orthorhombic hafnium gallium oxide Hf₃GaO (Cmcm) / DFT-r2SCAN / DOS within ~0.4 eV of EF: 0.467 states/eV per atom
tetragonal intermetallic La₂AgAl₇ (P-4m2) / BEEF-vdW / DOS within ~0.4 eV of EF: 0.402 states/eV per atom
Cu4MnTe3Se (Cm) / DFT-r2SCAN / DOS within ~0.4 eV of EF: 0.463 states/eV per atom / spin polarization near the Fermi level: 25.79 % / maximum atom-resolved spin moment: 3.994 Bohr magnetons / formation energy referenced to the I-42m phases of Cu₄MnSe₄ and Cu₄MnTe₄: 4.232 meV atom⁻¹
TiPt9Pd2 (P4/mmm) / TM / DOS within ~0.4 eV of EF: 1.131 states/eV per atom
tetragonal intermetallic Sr₂Rh₃PtGa₄ (P-4m2), neutral antisite Pt on the Ga sublattice (site 2 of 3), supercell of 30 atoms / DFT-PBEsol / DOS within ~0.4 eV of EF: 0.438 states/eV per atom
zirconium tantalum selenide Zr₂TaSe₆, neutral missing Zr atom in a sheet, supercell of 36 atoms / DFT-r2SCAN / DOS within ~0.4 eV of EF: 0.084 states/eV per atom
orthorhombic hafnium rhodium silicide HfRhSi (Pnma) / GAM / DOS within ~0.4 eV of EF: 0.639 states/eV per atom
orthorhombic intermetallic MnAu₃Cu₄ (Pmma), Ga incorporated on the Cu sublattice (site 1 of 2), 1/16 substitution / DFT-r2SCAN / DOS within ~0.4 eV of EF: 0.326 states/eV per atom / spin polarization near the Fermi level: -14.41 % / total magnetization of the cell: 17.39 Bohr magnetons / maximum atom-resolved spin moment: 4.217 Bohr magnetons